Calculations on interstitial O near the a-SiO2/a-InGaZnO4 interface (1.2 Å into the amorphous InGaZnO4 from interface 1, bonded to 1 In + 1 O at charge +2, bonded to 2 Ga + 1 In at charge -2) with HISS (remark: one site in one model; the defect moves or rebonds away from this site; not converged with the cell's size; the same calculation in HSE06 missed its lab check) yield a 0/-2 CTL referenced to the VBM of amorphous InGaZnO4 of 2.41 eV.
With DFT (r2SCAN), we obtain for C on O's site with added H near the interface of amorphous Al2O3 on amorphous InGaZnO4 (0.1 Å into the amorphous InGaZnO4 from interface 2) (remark: one site in one model; a metastable level in HSE06; the glass itself may hold the carrier; the defect moves or rebonds away from this site; includes a wider rearrangement of the stack; an unsure charge correction; its depth differs with its charge; the same calculation in HSE06 missed its lab check) a +4/+3 CTL referenced to the VBM of amorphous InGaZnO4 of 0.30 eV.